a single layer of SnS-type GeSe (in a form with the polar displacement along the diagonal, on its own relaxed lattice) was studied in r2SCAN+rVV10 (remark: not checked against measurements; the gap closes away from the polar form, so it's sensitive to the k-mesh), where its energy relative to the polar phase equals 77.25 meV per 4-atom cell. an SnS-type monolayer of GeS (at -2% strain along the armchair axis with the other axis held, in a form with no polar shift, on the polar form's lattice) was studied in r2SCAN+rVV10 (remark: not checked against measurements), where its energy relative to the polar phase equals 754.32 meV per 4-atom cell. a single layer of SnS-type SnSe (at -2% strain along the zigzag axis with the other axis held, in a form with the cell's two metals shifted opposite ways, on the polar form's lattice) was studied in r²SCAN (remark: not checked against measurements), where its energy relative to the polar phase equals 87.08 meV per 4-atom cell.